Calculated properties

| Compound | Symmetry | System | measured | Theory | Result |
|---|---|---|---|---|---|
| Sm5Ga2Te2 | Cmce | - | - | DFT-r2SCAN | crystal density 7.48 g/cm³; energy relative to competing phases -13 meV/atom; density of states at the Fermi energy 0.53 per eV per atom |
| Mn4OF6 | P42/nmc | - | - | r2SCAN+U | crystal density 4.39 g/cm³; energy relative to competing phases 4 meV/atom |
| Ba2YGaTe5 | Cmc21 | - | - | r2SCAN+rVV10 | crystal density 5.56 g/cm³; energy relative to competing phases 0 meV/atom; cohesive energy 4.24 eV per atom |
| Er2SbCl2 | P-3m1 | - | - | r2SCAN+D4 | crystal density 6.44 g/cm³; energy relative to competing phases 86 meV/atom; density of states at the Fermi energy 0.29 per eV per atom |
| LaZr4N5 | I4/m | - | - | DFT-r2SCAN | crystal density 7.22 g/cm³; energy relative to competing phases 138 meV/atom; cohesive energy 6.80 eV per atom; density of states at the Fermi energy 0.34 per eV per atom |
| LaBi7Zn16V8O48 | P1 | - | - | DFT-r2SCAN | crystal density 6.10 g/cm³; energy relative to competing phases 15 meV/atom; cohesive energy 4.71 eV per atom |
| CdGa10O16 | R3m | - | - | DFT-r2SCAN | crystal density 6.11 g/cm³; energy relative to competing phases 27 meV/atom; cohesive energy 4.74 eV per atom |
| LiTiCoSi | F-43m | - | - | r2SCAN+rVV10 | crystal density 5.12 g/cm³; energy relative to competing phases -12 meV/atom; cohesive energy 4.68 eV per atom |
| Ag4CdGe2S7 | Cc | NSP calculation | - | r2SCAN+rVV10 | crystal density 4.88 g/cm³; cohesive energy 3.47 eV per atom |
| Hf3Al2N | P4132 | - | - | DFT-r2SCAN | crystal density 10.35 g/cm³; energy relative to competing phases 59 meV/atom; cohesive energy 6.09 eV per atom; density of states at the Fermi energy 0.57 per eV per atom |
| RbMo3Se3 | P63/m | - | - | DFT-r2SCAN | crystal density 5.87 g/cm³; energy relative to competing phases -83 meV/atom; cohesive energy 4.46 eV per atom |
| Pt11GeS24 | R-3 | - | - | rev-vdW-DF2 | crystal density 7.44 g/cm³; energy relative to competing phases 1 meV/atom |
| CaTh31 | Pm-3m | - | - | DFT-PBEsol | crystal density 12.34 g/cm³; energy relative to competing phases 32 meV/atom; density of states at the Fermi energy 1.29 per eV per atom |
| Nb4VS8 | P63/mmc | - | - | DFT-r2SCAN | crystal density 4.76 g/cm³; energy relative to competing phases -8 meV/atom; cohesive energy 5.53 eV per atom; density of states at the Fermi energy 0.36 per eV per atom |
| SrSiO3 | P212121 | - | SrSiO3 (monoclinic, C2/c): density 3.65 g/cm³ | DFT-r2SCAN | crystal density 3.82 g/cm³; energy relative to competing phases 45 meV/atom; cohesive energy 6.22 eV per atom |
| Zr2TaRu5B2 | P4/mbm | - | - | DFT-r2SCAN | crystal density 10.71 g/cm³; energy relative to competing phases -77 meV/atom; cohesive energy 7.04 eV per atom; density of states at the Fermi energy 0.26 per eV per atom |